Task: estimate the r²SCAN result for Be7SiN6 [Pmm2, orthorhombic].
Answer: bulk modulus B 223 GPa

Task: estimate the Boltzmann equation in PET-MAD, on a structure that the potential relaxed and DFT didn't result for PbKSb [Pnma, orthorhombic] (temperature: 300).
Answer: mean relative phonon linewidth at 300 K (BTE, machine-learning potential) 9.58 %

Q: What does r2SCAN+rVV10 give for CdTe2 [Pa-3, cubic] (temperature: 300)?
A: The phonon thermal conductivity along the c axis at 300 K from r2SCAN Boltzmann transport calculations is 0.79 W m⁻¹ K⁻¹.

Task: estimate the r²SCAN result for Bi2SrKO6 [I-42m, tetragonal].
Answer: average volume per atom 15 Å³ per atom

Q: What does PBEsol+U give for Ti4Mn5O18 [P-1, triclinic]?
A: The ε_∞ is 8.08, the lowest zone-centre optical mode frequency is 108 cm⁻¹, the frequency of the highest optical mode at the Γ point (LO–TO splitting included) is 781 cm⁻¹, the birefringence in the static limit is 2.12 and the lowest IR-active phonon frequency is 132 cm⁻¹.

Q: What does G0W0@r2SCAN, with spin-orbit coupling where it matters, averaged at 300 K, over all directions give for 8H-SiC [P63mc]?
A: The average hole effective mass (G0W0) is 1.22 m₀.
In the lab, SiC (6H, P63mc) shows a hole mass of 1 m_e (single overall value).

Task: estimate the r2SCAN+rVV10 result for Cd2MgAs2 [I4_1/acd, tetragonal].
Answer: bulk modulus B 56 GPa

Task: estimate the Boltzmann equation in r2SCAN result for Ga12HgCs4Sb6P4 [R3, rhombohedral].
Answer: r2SCAN BTE coherent share of κ_lat at 300 K 16.84 %, max-to-min anisotropy ratio of the phonon thermal conductivity at 300 K from r²SCAN BTE calculations 1.02, lattice thermal conductivity along the least conductive direction at 300 K (BTE, r2SCAN) 0.84 W m⁻¹ K⁻¹, r2SCAN Boltzmann-equation mean phonon linewidth relative to frequency at 300 K 1.53 % and Tr(κ_L)/3 at 300 K from DFT (r2SCAN) and the Boltzmann transport equation 0.84 W m⁻¹ K⁻¹

Task: estimate the r²SCAN result for Zn2SiS2 (100) [Pmn2_1, orthorhombic].
Answer: specific surface energy 0.8 J/m^2

Q: What does HSE06 give for Al3InLa4N8 [P3_121, trigonal]?
A: The average volume per atom is 15 Å³ per atom.

Task: estimate the r2SCAN+rVV10 result for Ta2TiS6 [P-31m, trigonal].
Answer: magnetization M 0.0 μ_B/atom

Task: estimate the HSE06 result for NaInS2 [R-3m].
Answer: calculated minimum direct band gap 3.02 eV

Task: estimate the r2SCAN, with independent particles result for MgPt6Al [Fm-3m].
Answer: k_film(193 nm) 1.69 and thin-film refractive index (n) at λ = 193 nm 1.62

Task: estimate the r2SCAN+rVV10 result for Cu5K3Se5 (100) [C222_1, orthorhombic].
Answer: E_vac − E_F 3.9 eV

Q: What does r2SCAN+rVV10 give for SnZnO2 [Pca2_1, orthorhombic]?
A: The average volume per atom is 16 Å³ per atom.

Q: What does r²SCAN give for O3-TiNaO2 [R-3m, rhombohedral] (remark: the magnetic order is undecided)?
A: The maximum local moment m_max is 0.67 μ_B, the magnetisation μ_0M is 0.00 T, the absolute spin polarisation at the Fermi level is 0.00 % and the min(E_non-FM) − E_FM is -2 meV per magnetic atom.